Calculations on Hg3CdS3Se in R3m, rhombohedral with PBEsol yield a lattice constant a of 4.199 Å, a c-axis lattice parameter of 41.16 Å, a ρ of 7.051 g/cm³ and an average nearest-neighbour interatomic distance of 2.553 Å.

Calculations on wurtzite-kesterite ZnAg2SiS4 (-3% uniaxial strain along [001]) with HSE06 yield a lattice constant a of 6.415 Å, a unit-cell edge length b of 6.675 Å, a c-axis lattice parameter of 9.900 Å, a ρ of 4.333 g/cm³, an average nearest-neighbour interatomic distance of 2.261 Å and a shortest Ag–X distance (X in the first shell) of 2.532 Å. Measurements on unstrained ZnAg2SiS4 (monoclinic, Pc) find a density of 4.366 g/cm³ (calculated from X-ray cell).

Calculations on AlBa3O5 in I4/mcm, tetragonal with r2SCAN yield a lattice constant a of 7.219 Å, a c-axis lattice parameter of 11.68 Å, a ρ of 5.664 g/cm³, an average nearest-neighbour interatomic distance of 2.188 Å and a mean interatomic distance between aluminum and its 4 nearest neighbouring atoms of 1.763 Å.

Calculations on Pt6VTa in Cmmm, orthorhombic (+1.6% biaxial strain in the (001) plane) with r2SCAN yield a lattice constant a of 5.610 Å, a unit-cell edge length b of 8.102 Å, a c-axis lattice parameter of 5.465 Å, a ρ of 18.75 g/cm³, an average nearest-neighbour interatomic distance of 2.723 Å and a shortest Pt–X distance (X in the first shell) of 2.714 Å.